{"compound": "Cu₂WO₄", "space_group": "Imm2", "method": "HSE06 hybrid DFT", "magnetic moment [μB per atom]": 0.00}
{"compound": "RbTaOF4", "space_group": "C2", "method": "r²SCAN+rVV10", "magnetic moment [μB per atom]": 0.00}
{"compound": "ZrVF₆", "space_group": "P6₃/mmc", "method": "r²SCAN+U", "magnetic moment [μB per atom]": 0.00}
{"compound": "Na₂NiF₅", "space_group": "C2/c", "method": "r²SCAN+U", "density [g/cm³]": 3.30}
{"compound": "PdPtAg2Cd4", "space_group": "P4mm", "method": "r²SCAN+rVV10", "bulk modulus [GPa]": 116}
{"compound": "YCo", "space_group": "Pm-3m", "system": "no spin", "method": "r2SCAN meta-GGA", "shear modulus [GPa]": 47, "Young's modulus [GPa]": 122}
{"compound": "Ba₃UO₆", "space_group": "Fm-3m", "method": "r2SCAN meta-GGA", "magnetic moment [μB per atom]": 0.00}
{"compound": "SeI₃Cl", "space_group": "I-43m", "method": "r²SCAN+D4", "formation energy [eV per atom]": -0.05}